- trigonal Zr2HfSe6 (P-3m1): LAK theoretical E_gap 0.00 eV